DFT results

Crystal; Space group; measured; Theory; Bulk elastic modulus [GPa]
cubic K2CsSb; -; -; r²SCAN; 15
LiBe2AlO4; P3m1; -; r²SCAN; 180
CaSO4; #8; CaSO4 (anhydrite, Cmcm): bulk modulus 56.1 GPa (adiabatic); r²SCAN; 28
InLuF6; #225; -; r²SCAN; 91
TiFeLa2SiN3; #11; -; r²SCAN; 109
CsMgB3F12; #148; -; r²SCAN; 25
FeYSi; #129; -; r²SCAN; 95
IrCo; #194; -; r²SCAN; 281